Simulation summary

Calculations on the (111) surface of fluorite-type CoSi2 in Fm-3m (6.2 Å film) with PBEsol yield a surface energy of 1.64 J/m2.
Calculations on a (100)-oriented Lu₄S₅O surface in C2 (4.9 Å thick film) with PBEsol yield a surface energy of 0.71 J/m2.